Au2GaMn (Fm-3m, no. 225)
functional: N12-SX
density of states within about 0.2 eV of the Fermi energy: 0.308 states/eV per atom
DOS spin polarization near EF: -21.55 %
maximum local spin moment: 4.065 μB

HfIrSb (P-42m, no. 111)
functional: DFT (r2SCAN)
average volume per atom: 21.4 Å^3/atom

C4CrHfZr2 (C2/m, no. 12), using the HfTi2CrC4 cell parameters
functional: DFT (r2SCAN)
calculated VBM–CBM gap: 0.00 eV

BaBiLi (P6_3/mmc, no. 194)
functional: DFT (r2SCAN)
average volume per atom: 33.5 Å^3/atom

Co8Cu4HfNb3 (Pm-3m, no. 221)
functional: AM05
remark: doubtful: it includes the strain energy of another functional's geometry
enthalpy of formation: -0.10 eV atom⁻¹

Al4As3Ga2P3 (Cm, no. 8)
functional: DFT (r2SCAN)
directionally averaged hole effective mass (harmonic mean): 0.265 m₀

AgIr7 (Fm-3m, no. 225)
functional: MACE-MPA-0 (machine-learned potential)
aggregate compressional wave velocity VP: 5.376 km/s
polycrystalline transverse sound velocity: 2.934 km/s
θD^el: 398.8 K

Ag12Al5Zn (P-62m)
functional: hybrid DFT (HSE06)
enthalpy of formation: -0.09 eV atom⁻¹

Ag2GeMgSe4 (Fmm2, no. 42)
functional: DFT (PBEsol)
average volume per atom: 25.3 Å^3/atom

MgMnSe2 (P-4m2, no. 115), at a pressure of 3 GPa
functional: PBEsol+DMFT
calculated VBM–CBM gap: 2.80 eV

Bi-IV, -1% uniaxial deformation along [010]
functional: PBEsol+D3(BJ)
density of states within about 0.2 eV of the Fermi energy: 0.547 states/eV per atom

ORb6Se2 (P-3m1, no. 164)
functional: MACE-MPA-0 (machine-learned potential)
average volume per atom: 34.3 Å^3/atom

Cl4GaHg (P-1, no. 2), uniaxially strained by +2.4% along [100], zero transverse strain
functional: GW (G0W0@r2SCAN)
calculated direct gap Eg,dir: 5.393 eV

Au2P4Pb3Zn2 (P-3m1, no. 164), sheared by +3.6% between the [11-20] and [0001] axes
functional: hybrid DFT (HSE06)
calculated VBM–CBM gap: 0.00 eV

AlLaS3 (R-3c, no. 167), -1.5% uniaxial deformation along [1-100]
functional: hybrid DFT (HSE06)
mean transverse strain ε_trans: 0.779 %

Al2Nb2TaW3 (C2, no. 5)
functional: DFT (r2SCAN)
average volume per atom: 16.3 Å^3/atom